Computed values

gas-phase reaction In(tBu)Cl2 → InHCl2 + Me2C=CH2; PBE0-D3(BJ); magnitude of the transition state's imaginary frequency: 1074 cm-1; C-H distance in the transition state (breaking bond): 1.660 Å; In-C distance in the transition state (breaking bond): 2.291 Å; In-H distance in the transition state (forming bond): 1.865 Å
the bcc Mo(110) / bcc W(110) junction, the lowest in energy of 3 small samples, listed from the bottom up, strained by up to 0.3%, close-packed rows parallel, with about 50% of the atoms exchanged at random between the two interfacial planes; PBEsol + Landauer transport (remark: the same calculation in r2SCAN missed its lab check on sharp joins of pure metals; the mixing is imposed, and needn't be stable); specific resistance: 0.247 fΩ m²; mean electron reflection probability (incident from the lower Mo): 31.6 %; mean electron reflection probability (incident from the upper W): 8.37 %; Landauer conductance per area: 0.8094 ×10¹⁵ S/m²
reduced-density amorphous InGaZnO4 (ρ = 5.24 g cm⁻³), 24 Ga atoms, defect-free, quenched sample 3; LAK on r²SCAN geometries (remark: such values missed their lab check; a learned potential made the glass); mean size of the quadrupole coupling C_Q of ⁷¹Ga (over all): 16.8 MHz; mean size of the quadrupole coupling C_Q of ⁷¹Ga (over the 21 bonded to 4 O): 17.0 MHz; mean size of the quadrupole coupling C_Q of ⁷¹Ga (over the 3 bonded to 5 O): 14.8 MHz
a-InGaZnO (In:Ga:Zn = 4:2:3), O atom (bonded to 1 In, 1 Ga and 2 Zn; 3.08 Å from the defect) at interstitial H (charge -1; as a hydroxyl; nearest metals Ga at 2.4 Å, Zn at 2.6 Å, Zn at 2.8 Å, In at 2.9 Å and Ga at 3.0 Å); r2SCAN (remark: not checked against measurements; a learned potential made the glass; metals trap two of the electrons, and in HSE06 such forms are almost never as stable as charge +1; without the cell's charged background, about 0.2 eV higher per unit of positive charge; with the core hole its sign may differ); initial-state O 1s binding-energy shift (relative to its element's mean in the defect-free film): -0.05 eV; initial-state O 1s binding-energy shift (relative to the same atom without the defect): 0.08 eV
the gas-phase dissociative electron attachment e⁻ + CF2BrI → CF2Br + I⁻; CCSD(T)//ωB97X-D3(BJ) (remark: not checked against measurements); thermochemical threshold energy at 0 K: -0.91 eV
antipolar o-ZrO2 (211) film (Pbca, freestanding, 5 cation layers thick), indexed on a 10.1 × 5.3 × 5.1 Å cell, in-plane lattice relaxed, with areas as cut, bare; r²SCAN+rVV10 (remark: this method missed its lab check); change from the bulk in the spacing between cation layers 1 and 2 (counted from the surface, mean of both faces): 1.5 %; change from the bulk in the spacing between cation layers 2 and 3 (counted from the surface, mean of both faces): 1.2 %
amorphous indium-gallium oxide (3:1 In:Ga), O atom (bonded to 2 In and 2 Ga at 1.90 to 2.19 Å), defect-free, quenched sample 1; HSE06 on r²SCAN geometries (remark: such values missed their lab check; a learned potential made the glass); quadrupole coupling C_Q of ¹⁷O: 2.45 MHz
baddeleyite-type HfO2, hafnium-site lead, charge 0; r2SCAN; Bader charge of O (mean over 2 atoms 2.1 Å from the defect's centre): -1.23 e; Bader charge of O (mean over 3 atoms 2.2 Å from the defect's centre): -1.27 e; Bader charge of O (one atom 2.3 Å from the defect's centre): -1.30 e; Bader charge of O (one atom 2.4 Å from the defect's centre): -1.31 e; Bader charge of Hf (one atom 3.3 Å from the defect's centre): 2.65 e; Bader charge of Hf (mean over 5 atoms 3.5 Å from the defect's centre): 2.65 e
Y-doped wurtzite Ga0.75Sc0.25N with Y on 12.5% of cation sites, stress-free, one quasi-random Ga30Sc12Y6N48 cell, lowest unconstrained path found for polarization reversal in 48 formula units; r²SCAN+rVV10 (remark: not checked against measurements); switching barrier: 69.7 meV per formula unit
(Cl_Se–V_Se) pair, both in one Se plane, in free-standing trigonal-prismatic (2H) monolayer WSe2; r²SCAN+rVV10 (remark: not checked against measurements); binding energy (positive if they attract) (between neutral defects): 0.54 eV
IrSi (#62), migration of a lattice Si atom into a neighboring V_Si site, 3.61 Å jump with fractional vector 0.14, -0.5, -0.5; PBEsol + a wind-force scattering model (remark: the same calculation in r2SCAN missed its lab check; the crystal distorts easily, so it may depend on the cell; may depend on the cell's size; its sign is often wrong in transition metals); electron-wind coefficient K, the wind's effective charge times the resistivity (negative if pushed along the electron flow) (current along the jump): 246 μΩ cm
gas-phase ligand exchange Ir(acac)(CO)2 + SiH(CH3)3 → IrH(CO)2 + Si(CH3)3(OC(CH3)(CHC(CH3)(O))), acac: acetylacetonate; ωB97M-V//ωB97X-D3(BJ); Eckart tunneling factor at the highest transition state (100 °C): 1; Eckart tunneling factor at the highest transition state (200 °C): 1; Eckart tunneling factor at the highest transition state (300 °C): 1; Eckart tunneling factor at the highest transition state (400 °C): 1
beta-Si3N4, complex formed by the hydrogen interstitial and a vacancy on the nitrogen sublattice, charge -1, spin 1/2, on the N site with 3 Si at a mean 1.74 Å, about C1 symmetry, nucleus: Si with 4 N at 1.73 to 1.74 Å, 3.08 Å from the atom with the most spin; r²SCAN on HSE06 geometries (remark: this charge is never the stable one; the isotropic part lacks core polarization); isotropic ²⁹Si hyperfine coupling a: -51.9 MHz; axial ²⁹Si hyperfine coupling b (A∥ = a + 2b): -3.04 MHz
unsupported 6-cation-layer (001) slab cleaved from ferroelectric o-Hf0.5Zr0.5O2 (Pca21), polar axis c, Hf and Zr in alternate planes, with 2 H2O taken up on each face and 1 × (H⁺ taken off on the positive face and H⁺ added on the negative face) per 26 Å² cell; r²SCAN+rVV10 (remark: not checked against measurements); effective coordination number in cation layer 1 (counted from the polarization's positive face): 6.7; effective coordination number in cation layer 2 (counted from the polarization's positive face): 6.8; effective coordination number in cation layer 3 (counted from the polarization's positive face): 6.8; effective coordination number in cation layer 4 (counted from the polarization's positive face): 6.8; effective coordination number in cation layer 5 (counted from the polarization's positive face): 6.7; effective coordination number in cation layer 6 (counted from the polarization's positive face): 6.8
ligand exchange [Sr(H2O)9]²⁺ + HPO4²⁻ ⇄ [Sr(HPO4)(H2O)7]⁰ + 2 H2O in aqueous medium, ligand, in any protonation state: phosphate; PBE0-D3(BJ)/SMD//B3LYP-D4 with no outer waters (remark: the same calculation in ωB97M-V/SMD missed its lab check; the method's mean absolute error on like measurements is 8.8 log units); log10 of the binding constant at 25 °C: 9.4
amorphous In2O3, O atom (bonded to 3 In; 3.76 Å from the defect) at interstitial H (charge -1; as a hydroxyl; nearest metals In at 2.2 Å, In at 2.4 Å, In at 2.5 Å, In at 3.0 Å and In at 3.4 Å); LAK on r²SCAN geometries (remark: such values missed their lab check; a learned potential made the glass; it may ionize in a larger cell; metals trap two of the electrons, and in HSE06 such forms are almost never as stable as charge +1); quadrupole coupling C_Q of ¹⁷O: 4.19 MHz
the gas-phase dissociative ionization e⁻ + RhCl(CO) → RhCl⁺ + CO + 2 e⁻; r²SCAN-D4//ωB97X-D3(BJ) (remark: not checked against measurements; a ground state's spin is unsure); thermochemical threshold energy at 0 K: 11.15 eV
MgO, nitrogen interstitial, with the pure elements as reservoirs; r²SCAN with HSE06 band edges (remark: a lower state may be missing; not checked against measurements); formation energy with Fermi level in mid gap: 6.45 eV; most stable charge with Fermi level in mid gap: 0.00 e
gaseous Sn(OMe)2, name: dimethoxotin; ωB97M-V//ωB97X-D3(BJ); change in the cation's energy on relaxing from the neutral's geometry (the cation is rearranged): -1.03 eV; change in the anion's energy on relaxing from the neutral's geometry: -0.28 eV
gas-phase dissociation ZrCl2(OMe)⁻ → ZrCl2⁻ + OCH3; ωB97M-V//ωB97X-D3(BJ) (remark: not checked against measurements); dissociation energy at 0 K: 4.62 eV
wurtzite ZnO (P63mc), Ru on Zn's site, in its lowest form at each charge; DD-r²SCAN (remark: not checked against measurements); lowest principal value of the elastic dipole (positive if it expands the crystal) (charge +2, Fermi level at the valence band top): 5.7 eV; middle principal value of the elastic dipole (positive if it expands the crystal) (charge +2, Fermi level at the valence band top): 11.6 eV; highest principal value of the elastic dipole (positive if it expands the crystal) (charge +2, Fermi level at the valence band top): 11.6 eV
one V atom on defect-free freestanding single-layer 1H-WS2; HSE06+rVV10 on r²SCAN+rVV10 geometries (remark: the same calculation in r2SCAN+rVV10 missed its lab check); energy relative to the free atom (at the transition state for passing through): 1.73 eV
clean RuAl(110) surface, C atom (bonded to H and 2 C, and to 2 Ru of the surface; one of 2 alike) of intact adsorbed MgCp2, coverage 1.00 per nm²; PBEsol ΔSCF on r²SCAN+rVV10 geometries (remark: not checked against measurements; partly dissociated, with a bond stretched by over 18%; at best metastable, as a reacted form is lower); core-level C 1s binding-energy shift (relative to C bonded to H, 2 C and Mg in gaseous MgCp2, after adding the adsorbate-free surface's work function): -0.52 eV
a-InGaZnO (In:Ga:Zn = 5:1:3), In atom (bonded to 6 O; 3.35 Å from the defect) at interstitial H (charge -1; as H on metal; nearest metals In at 1.9 Å, In at 1.9 Å, In at 2.5 Å, In at 2.8 Å and Zn at 3.3 Å); r2SCAN (remark: not checked against measurements; a learned potential made the glass; usually not the lowest form at this charge; without the cell's charged background, about 0.2 eV higher per unit of positive charge; with the core hole its sign may differ); initial-state In 1s binding-energy shift (relative to its element's mean in the defect-free film): -0.10 eV; initial-state In 1s binding-energy shift (relative to the same atom without the defect): 0.06 eV